Calculated properties

| formula | symmetry | functional | remark | energy of mixing ΔE$_{mix}$ (reference states: Cs$_{3}$AuO and Cs$_{3}$AgO, both in space group P63/mmc) [meV atom⁻¹] |
|---|---|---|---|---|
| Ag1 Au1 Cs6 O2 | P$\bar{6}$m2 | AM05 | doubtful: it includes the strain energy of another functional's geometry | 1.268 |